{"formula": "Be₂YNbSi₂ (beryllium yttrium niobium silicide)", "sg": "P3̄m1, No. 164", "xc": "PBE", "density of states within about 0.2 eV of the Fermi level [states/eV per atom]": 0.211, "shear modulus (Hill average) [GPa]": 102.2, "Young's modulus (Hill average) [GPa]": 241.2, "elastic constant C11 [GPa]": 268.5, "elastic constant C12 [GPa]": 66.01, "elastic constant C13 [GPa]": 66.68}
{"formula": "Cu3Au-type Ni₃Mn", "measured": "ordered moment = 3.2 μB (for Mn, ordered alloy)", "xc": "PBEsol", "density of states within about 0.2 eV of the Fermi level [states/eV per atom]": 1.078, "mean Fermi velocity [10⁵ m/s]": 2.505, "spin polarisation near the Fermi level [%]": 9.88, "largest spin moment on one atom [μB]": 3.002}
{"formula": "Ag", "sg": "R-3m", "case": "(11-20) surface, 7.1 Å film", "xc": "PBEsol", "density of states within about 0.2 eV of the Fermi level [states/eV per atom]": 0.272}
{"formula": "RuIr", "sg": "R-3m", "case": "(11-20) surface, 8.1 Å film", "xc": "PBEsol", "density of states within about 0.2 eV of the Fermi level [states/eV per atom]": 1.279}
{"formula": "CoNiGe₂ (cobalt nickel germanide)", "sg": "Pmc2₁, No. 26", "case": "(010) surface plane, d_slab = 5.9 Å", "xc": "LDA", "density of states within about 0.2 eV of the Fermi level [states/eV per atom]": 0.456}
{"formula": "α-Fe₂O₃", "case": "(0001) surface plane, d_slab = 8.8 Å", "xc": "LDA", "density of states within about 0.2 eV of the Fermi level [states/eV per atom]": 1.115, "spin polarisation near the Fermi level [%]": -50.35, "largest spin moment on one atom [μB]": 3.390}
{"formula": "Zn", "case": "thin (0001)-oriented layer, thickness ≈ 7 Å, Al substituted for the outermost Zn", "xc": "MS2", "density of states within about 0.2 eV of the Fermi level [states/eV per atom]": 0.455}
{"formula": "ZrCoNiSi₂ (zirconium cobalt nickel silicide)", "sg": "I4̄m2, No. 119", "case": "(100) surface plane, d_slab = 3.7 Å", "xc": "PBEsol", "density of states within about 0.2 eV of the Fermi level [states/eV per atom]": 0.676, "largest spin moment on one atom [μB]": 0.000}
{"formula": "B2 MgAg", "sg": "Pm-3m", "case": "(110) surface, 13.9 Å film", "xc": "PBEsol", "density of states within about 0.2 eV of the Fermi level [states/eV per atom]": 0.361}
{"formula": "Fe-Co-Ni compound Fe₂CoNi", "sg": "P4/mmm, No. 123", "xc": "LDA", "density of states within about 0.2 eV of the Fermi level [states/eV per atom]": 1.281, "mean Fermi velocity [10⁵ m/s]": 2.232, "spin polarisation near the Fermi level [%]": -75.28, "largest spin moment on one atom [μB]": 2.581}
{"formula": "ordered Hf₀.₅Zr₀.₅N", "sg": "P6̄m2, No. 187", "case": "(112̄0) surface plane, d_slab = 4.7 Å", "xc": "PBEsol", "density of states within about 0.2 eV of the Fermi level [states/eV per atom]": 0.651}
{"formula": "orthorhombic NiGe", "case": "(100) surface plane, d_slab = 13.3 Å", "xc": "LDA", "density of states within about 0.2 eV of the Fermi level [states/eV per atom]": 0.462}
{"formula": "WSiC2", "sg": "R3m", "case": "(11-20) surface, 9.3 Å film", "xc": "PBEsol", "density of states within about 0.2 eV of the Fermi level [states/eV per atom]": 0.401}
{"formula": "Nb2C", "sg": "P-3m1", "xc": "PBE", "density of states within about 0.2 eV of the Fermi level [states/eV per atom]": 0.455}
{"formula": "Ni₂Si (nickel silicide)", "sg": "Fm3̄m, No. 225", "case": "(110) surface plane, d_slab = 16.9 Å", "xc": "PBE", "density of states within about 0.2 eV of the Fermi level [states/eV per atom]": 0.572}
{"formula": "NaFeO₂ (sodium iron oxide)", "sg": "R3̄m, No. 166", "case": "(112̄0) surface plane, d_slab = 8.6 Å", "xc": "RPBE", "density of states within about 0.2 eV of the Fermi level [states/eV per atom]": 0.556, "spin polarisation near the Fermi level [%]": -30.66, "largest spin moment on one atom [μB]": 2.550}